{"compound": "amorphous InGaZnO_x (In/Ga/Zn molar ratio 2/1/3)", "system": "O atom (bonded to 3 In; 2.97 Å from the defect) at an O vacancy (charge +2; the missing O was bonded to 3 In and 1 Ga; nearest metals In at 2.2 Å, In at 2.3 Å, In at 2.5 Å, Ga at 2.6 Å and Ga at 3.1 Å)", "method": "r2SCAN meta-GGA", "remark": "such values missed their lab check; a learned potential made the glass", "quadrupole coupling C_Q of ¹⁷O [MHz]": 5.21, "field-gradient asymmetry η": 0.46}
{"compound": "clean Co(0001)", "system": "surface Co atom (bonded to 9 Co, and to Cl and W of the adsorbate; 0.1 Å above the adsorbate-free surface's top heavy atom; one of 2 alike) beside reacted WOCl4 (split into Cl3OW (on Co) and Cl (on Co)), surface coverage 1.19 nm⁻²", "method": "RPBE ΔSCF on r²SCAN+rVV10 geometries", "remark": "its lab check passed, but had no case like this; other products may be lower; about the mean of a spin-split line", "core-level Co 2p3/2 binding-energy shift (relative to the substrate's own line) [eV]": -0.25}
{"compound": "fully OH-capped Si(111) (1:1 ratio of OH to top-layer Si)", "system": "etch step (*Si)3Si(OH) + HF(g) + HF(g) → (*Si)2SiF(OH) + *SiH + HF(g) (HF breaking the Si-Si back bond, with a second HF as the proton's relay), periodic slab with a lateral area of 1.15 nm²", "method": "HSE06-D3(BJ)//r²SCAN+rVV10", "remark": "not checked against measurements", "co-adsorption energy of both molecules before reaction (negative if bound) [eV]": -1.52, "reaction energy (from the separated reactants to the separated products) [eV]": -0.40, "reaction energy (from the separated reactants to the separated products, at the best site found) [eV]": -0.61, "reaction energy (from the separated reactants to the adsorbed products, before desorption) [eV]": -0.84}
{"compound": "adsorbate-free Ge(001)-(2×1)", "system": "reaction AsH2C(CH3)3(g) → AsHC(CH3)3* + H* (dissociative adsorption; AsHC(CH3)3 goes to the Ge atom and H to the Sn atom) at the two atoms of one dimer (bare Ge and bare Sn), 2.56 nm² slab cell", "method": "transition-state theory on RPBE//r²SCAN+rVV10", "remark": "r2SCAN+rVV10 missed its lab check on barriers", "log10 of the rate constant of crossing the barrier in s⁻¹ (from the adsorbed state, 300 °C)": 5.5, "log10 of the rate constant of crossing the barrier in s⁻¹ (from the adsorbed state, 400 °C)": 6.6, "log10 of the rate constant of crossing the barrier in s⁻¹ (from the adsorbed state, 500 °C)": 7.4}
{"compound": "free-standing (101) slab of tetragonal (P42/nmc) ZrO2 with 6 cation layers", "system": "clean film indexed on a 3.6 × 3.6 × 5.2 Å cell, 1 Hf_Zr per 45 Å² surface supercell, dopants at the slab centre", "method": "r²SCAN on r²SCAN+rVV10 geometries", "remark": "not checked against measurements", "solution energy (taking up monoclinic HfO2 and giving off monoclinic ZrO2) [eV per Hf]": 0.069, "magnitude of the change on doping in the vacuum-level step [eV]": 0.00}
{"compound": "amorphous InGaZnO_x (In/Ga/Zn molar ratio 1/1/2)", "system": "Zn atom (bonded to 4 O; 3.36 Å from the defect) at an O vacancy holding two H (charge 0; as two H on metals; the missing O was bonded to 2 In and 2 Zn; nearest metals Zn at 1.8 Å, In at 2.2 Å, In at 2.4 Å, Zn at 2.6 Å and Ga at 3.3 Å)", "method": "HSE06 on r²SCAN geometries", "remark": "such values missed their lab check; a learned potential made the glass", "quadrupole coupling C_Q of ⁶⁷Zn [MHz]": -12.2}
{"compound": "a-Al2O3 with Mo(110) top and bottom electrodes", "system": "Al atom (bonded to 2 O at 1.88 Å and 4 Mo at 2.66 to 3.09 Å; 2.2 Å into the amorphous Al2O3 from the electrode's outer plane) in a stack", "method": "LAK ΔSCF on r²SCAN geometries", "remark": "atoms' shifts narrowly missed their lab check; one small model of the interface; the stack has a lower, rebuilt form; the oxide's binding energies are probably too high", "core-level Al 2p binding energy (from the Fermi level, calibrated to one measured line) [eV]": 73.73}
{"compound": "hydroxylated α-Al2O3(0001) slab bearing 15.3 bridging OH per square nanometer of surface", "system": "band of the Ti-O stretch of O bonded to two Al and Ti (mixed with the Al-O stretch of O bonded to two Al and Ti; one mode per cell) at the reacting site after the step O-SiMe3* + TiCl4 → O-TiCl3* + SiMe3Cl (earlier: SiMe3(NMe2) binds at O-H and loses NMe2 as HNMe2), lateral cell size 1.4 nm²", "method": "DFT (PBEsol)", "remark": "such values missed their lab check in r2SCAN+rVV10; the product may have lower forms", "harmonic wavenumber [cm-1]": 752}
{"compound": "RhSi (rhodium silicide)", "space_group": "Pnma, #62", "system": "vacancy-assisted nickel migration, Rh-site species + V_Rh pair, cell setting with b < a < c", "method": "PBEsol on r²SCAN geometries", "remark": "not checked against measurements; activation energies built on it missed their lab check", "migration barrier (along [010]) [eV]": 2.83, "upper bound on the migration barrier (within the (001) plane) [eV]": 3.24, "upper bound on the migration barrier (in all three dimensions) [eV]": 3.41, "top of the highest hop in which the guest moves (above the lowest guest-vacancy pair) [eV]": 2.80}
{"compound": "gas-phase ligand exchange Ir(acac)(cod) + SiH(CH3)3 → IrH(cod) + Si(CH3)3(OC(CH3)(CHC(CH3)(O)))", "system": "acac: acetylacetonate, cod: 1,5-cyclooctadiene", "method": "PW6B95-D3(BJ) on a saddle from the learned potential OrbMol-v2", "remark": "not checked against measurements; DFT didn't confirm this saddle", "transition-state electronic energy relative to the separated reactants (singlet path, step 1 of 2) [kJ/mol]": -1.5}
{"compound": "Si0.5Ge0.5(100) with all dimers as OH–Si–Ge–H, alternating in orientation along the row", "system": "C atom (in C4F6; bonded to 2 F and C) of reacted hexafluorobutadiene (inserted into a surface Ge-Si bond), surface coverage 0.82 nm⁻²", "method": "HSE06 ΔSCF on r²SCAN+rVV10 geometries", "remark": "its lab check passed, but had no case like this; one random arrangement of the alloy; other products may be lower; less sure, as electrons probably drifted into a level that the hole pulls down", "core-level C 1s binding energy (from the vacuum level of the adsorbate-free surface, calibrated to one measured line) [eV]": 294.10}
{"compound": "Ru(0001) with hcp-site O at one-quarter-monolayer coverage in a (2×2) arrangement", "system": "band of the C-C stretch of CH bonded to two C and Pt (mixed with the bend of CH bonded to two C and Pt; antisymmetric deformation of CH3 bonded to Pt; the highest in wavenumber of 4 such; one mode per cell) at the reacting site after the step Pt(MeCp)Me3 → C9H15Pt* + H* (Pt(MeCp)Me3 dissociates at a C-H bond of the ring's methyl), lateral cell size 1.0 nm²", "method": "rev-vdW-DF2", "remark": "not checked against measurements; the product may have lower forms", "infrared intensity (per cell, field normal to the surface) [km/mol]": 0.0}
{"compound": "SiO2 (nitrided) on SiC (4H polytype, polar planes)", "system": "C atom (bonded to 1 F at 1.43 Å and 3 Si at 1.90 to 1.96 Å; bonded to the added F; 0.9 Å into the 4H-SiC from the interface at the C face (000-1) of 4H-SiC) at a C dangling bond (backed by three Si) with added F (charge 0; 0.2 Å into the 4H-SiC from the interface at the C face (000-1) of 4H-SiC) in a stack", "method": "HSE06 ΔSCF", "remark": "atoms' shifts narrowly missed their lab check; one small model of the interface", "core-level C 1s binding-energy shift (relative to the mean line inside the 4H-SiC without the defect) [eV]": 2.55}
{"compound": "bare bixbyite Y2O3(111)", "system": "recoil ejection of O from the surface, outward normal impulse on an outermost oxygen atom bound to the surface via 3 yttrium neighbors, 1.94 nm² simulation cell at 0 K", "method": "r2SCAN meta-GGA", "mean length of its O-Y bonds to the surface (before the kick) [Å]": 2.20, "Bader charge of the kicked O (before the kick) [e]": -1.43, "mean Bader charge of the Y bonded to it (before the kick) [e]": 2.18}
{"compound": "α-quartz germanium dioxide", "space_group": "P3121, #152", "system": "complex of a nitrogen substitutional on oxygen and the hydrogen interstitial, charge +1, spin 1/2, about C1 symmetry, nucleus: O with 2 Ge at 1.74 to 1.75 Å, 3.27 Å from the atom with the most spin", "method": "HSE06 hybrid DFT", "isotropic ¹⁷O hyperfine coupling a [MHz]": -3.35, "axial ¹⁷O hyperfine coupling b (A∥ = a + 2b) [MHz]": -1.49, "quadrupole coupling eQVzz/h of ¹⁷O [MHz]": -7.31, "field-gradient asymmetry η": 0.67, "net spin on the atom (in its Voronoi cell) [electrons]": 0.008, "net p spin on the atom (in its PAW sphere) [electrons]": 0.006}
{"compound": "amorphous Ga-Zn oxide (Ga:Zn = 1:1)", "system": "Ga atom (bonded to 4 O; 3.94 Å from the defect) at interstitial H (charge -1; as a hydroxyl; nearest metals Zn at 2.2 Å, Zn at 2.4 Å, Ga at 2.5 Å, Ga at 3.0 Å and Ga at 3.0 Å)", "method": "r2SCAN meta-GGA", "remark": "not checked against measurements; a learned potential made the glass; metals trap two of the electrons; includes a lasting rearrangement of the glass; without the cell's charged background, about 0.2 eV higher per unit of positive charge; with the core hole its sign may differ", "initial-state Ga 1s binding-energy shift (relative to its element's mean in the defect-free film) [eV]": 0.09, "initial-state Ga 1s binding-energy shift (relative to the same atom without the defect) [eV]": -0.10}
{"compound": "hexagonal gallium nitride", "system": "complex of an arsenic substitutional on nitrogen and a boron substitutional on gallium, charge state +1, Cs symmetry", "method": "PBEsol at r²SCAN's lattice", "mean distance from B to 3 N neighbours (for the defect's B) [Å]": 1.583}
{"compound": "beta-gallium oxide", "space_group": "C2/m, #12", "system": "complex of an iron substitutional on gallium and an indium substitutional on gallium, charge 0, spin 5/2, on the Ga site with 6 O at a mean 2.00 Å and the Ga site with 6 O at a mean 2.00 Å, about C1 symmetry, nucleus: In with 6 O at 2.08 to 2.19 Å, part of the defect, 3.1 Å from the atom with the most spin", "method": "HSE06 hybrid DFT", "quadrupole coupling eQVzz/h of ¹¹⁵In [MHz]": 104, "field-gradient asymmetry η": 0.26, "net spin on the atom (in its Voronoi cell) [electrons]": 0.002, "net s spin on the atom (in its PAW sphere) [electrons]": 0.001, "net p spin on the atom (in its PAW sphere) [electrons]": 0.001, "net d spin on the atom (in its PAW sphere) [electrons]": 0.001}
{"compound": "h-boron nitride", "system": "aluminum substitutional on boron, at the measured lattice, charge -1, spin 1/2, about Cs symmetry, nucleus: N with 3 B at 1.44 to 1.50 Å, 1.5 Å from the atom with the most spin", "method": "r²SCAN on HSE06 geometries", "remark": "this charge is never the stable one; in a test radical the isotropic part was over 25% off the all-electron value", "isotropic ¹⁴N hyperfine coupling a [MHz]": 29.4, "axial ¹⁴N hyperfine coupling b (A∥ = a + 2b) [MHz]": 4.10}
{"compound": "CFCCHC(CF2)O* → CF2CCHCCF* + O*, Al/Cu-terminated θ-CuAl2(101)", "method": "RPBE//rev-vdW-DF2", "remark": "the surface itself rearranges", "activation barrier from the adsorbed reactant [eV]": 0.67}
{"compound": "free-standing (001) slab of tetragonal (P42/nmc) HfO2 with 6 cation layers", "system": "Miller indices referred to a 3.6 × 3.6 × 5.2 Å cell, 1 NH3 adsorbed per 25 Å² surface cell on each side", "method": "r²SCAN+rVV10", "remark": "not checked against measurements; the film left that phase as it relaxed, and what it became depends on the search", "excess stress per face along the cell's 5.04 Å edge (positive if tensile) [N/m]": -2.40, "magnitude of the shear excess stress per face along the cell's 5.04 Å edge [N/m]": 4.55}
{"compound": "B4 zinc oxide", "system": "vanadium substitutional on zinc, charge +1, spin 1, about C3v symmetry, nucleus: V with 4 O at 1.91 to 1.92 Å, part of the defect and with the most spin", "method": "DD-PBE0 on HSE06 geometries", "remark": "transition-metal guests' couplings missed their lab check; the orbital term is left out, and may be large", "isotropic ⁵¹V hyperfine coupling a [MHz]": -114, "axial ⁵¹V hyperfine coupling b (A∥ = a + 2b) [MHz]": 7.17}
{"compound": "InGaZnO4 (IGZO)", "space_group": "P2/m, #10", "system": "complex of a tungsten substitutional on indium and an oxygen self-interstitial, cation-ordered model, 6-fold O-coordinated In site, mean neighbour distance 2.19 Å, spin moment 0 μB at charge +1 and 1 μB at charge 0, higher-energy local minimum at charge +1", "method": "HISS", "remark": "such barriers missed their lab check, and real ones can be far lower", "classical capture barrier from the configuration-coordinate curves (electron capture at charge +1) [eV]": 0.01, "Marcus capture barrier (electron capture at charge +1) [eV]": 0.01, "classical capture barrier from the configuration-coordinate curves (hole capture at charge 0) [eV]": 1.12, "Marcus capture barrier (hole capture at charge 0) [eV]": 0.90}
{"compound": "hexagonal lanthanum oxide", "system": "yttrium substitutional on lanthanum, charge -1, spin 1/2, about Cs symmetry, nucleus: La with 7 O at 2.37 to 2.86 Å, with the most spin", "method": "PBEsol on HSE06 geometries", "remark": "hardly checked against measurements for such a metal; the defect's images may have set the spin's place; the orbital term is left out, and may be large; the isotropic part lacks core polarization", "isotropic ¹³⁹La hyperfine coupling a [MHz]": -0.11, "axial ¹³⁹La hyperfine coupling b (A∥ = a + 2b) [MHz]": 5.13}
{"compound": "amorphous In-Zn oxide (In:Zn = 1:5)", "system": "Zn atom (bonded to 4 O; 2.23 Å from the defect) at interstitial H (charge +1; as a hydroxyl; nearest metals Zn at 2.2 Å, Zn at 2.3 Å, Zn at 2.5 Å, Zn at 2.8 Å and Zn at 2.9 Å)", "method": "r2SCAN meta-GGA", "remark": "not checked against measurements; a learned potential made the glass; without the cell's charged background, about 0.2 eV higher per unit of positive charge; with the core hole its sign may differ", "initial-state Zn 1s binding-energy shift (relative to its element's mean in the defect-free film) [eV]": -0.23, "initial-state Zn 1s binding-energy shift (relative to the same atom without the defect) [eV]": 0.02}
{"compound": "hydroxylated anatase TiO2(001), with 4.7 terminal OH per nm², after adsorbing 4.7 HF per nm²", "system": "removal of one surface atom as TiF4(g), 1.28 nm² cell", "method": "RPBE//r²SCAN+rVV10", "remark": "not checked against measurements; a rebuilt layer, which a real surface needn't reach; an upper bound", "removal energy (at the easiest site found, with any ligands taken from the surface) [eV]": 1.80}
{"compound": "monoclinic zirconia", "space_group": "P21/c, #14", "system": "complex of a chlorine substitutional on oxygen and a nitrogen substitutional on oxygen, charge +1, spin 1/2, on the O site with 3 Zr at a mean 2.09 Å and the O site with 3 Zr at a mean 2.09 Å, about C1 symmetry, nucleus: Cl with 3 Zr at 2.42 to 2.63 Å and 3 O at 2.65 to 2.71 Å, part of the defect, 2.8 Å from the atom with the most spin", "method": "HSE06 hybrid DFT", "remark": "this charge is never the stable one", "quadrupole coupling eQVzz/h of ³⁵Cl [MHz]": 9.41, "field-gradient asymmetry η": 0.89, "net spin on the atom (in its Voronoi cell) [electrons]": 0.001, "net p spin on the atom (in its PAW sphere) [electrons]": 0.002}
{"compound": "periclase (magnesium oxide)", "system": "Co(i) diffusion, path: the lowest for long-range travel, charge +1", "method": "HSE06 hybrid DFT", "remark": "a rival form or path lies close; not checked against measurements", "migration volume (positive if pressure raises the barrier) [Å³]": 0.6}
{"compound": "alpha-quartz silica", "space_group": "P3221, #154", "system": "complex of a sulfur substitutional on oxygen and the hydrogen interstitial, overall spin moment 1 μB when the defect charge is 0, 0 μB when it is -1, metastable arrangement when it is 0", "method": "r2SCAN meta-GGA", "remark": "one charge is never the lowest (negative U); such energies were too low in their lab check", "vertical emission energy if radiative (electron capture at charge 0) [eV]": 2.12, "vertical photoionization energy (electron release from charge -1) [eV]": 4.74, "vertical emission energy if radiative (hole capture at charge -1) [eV]": 1.87, "vertical photoionization energy (hole release from charge 0) [eV]": 4.49}
{"compound": "the reaction (Cp)* + O* → cyclo[CCHCHCHCH]* + OH* on Cu(111)", "method": "optB88-vdW//rev-vdW-DF2", "remark": "not checked against measurements", "reaction energy (each species adsorbed separately) [eV]": 0.62}
{"compound": "Ru(C6H6) on Al-precovered (9.3 nm⁻²), Al-terminated RuAl(100)", "system": "simulation cell of 1.07 nm² in the surface plane", "method": "rev-vdW-DF2", "shortest bond from adsorbate Ru to surface Al [Å]": 2.56, "longest Ru-C bond length within the adsorbate [Å]": 2.30, "longest C-C bond length within the adsorbate [Å]": 1.43}
{"compound": "a Ge dangling bond (backed by two Ge and one O) near the interface of Al2O3 on Ge(001)", "system": "0.3 Å into the Ge from interface 2, the lower (001) face of Ge against Al2O3, total charge 0, reaction: Ge-H + HF → Ge-F + H2", "method": "r2SCAN meta-GGA", "remark": "one path at one site in one model; the reactants have a lower arrangement; not checked against measurements", "forward barrier [eV]": 1.28}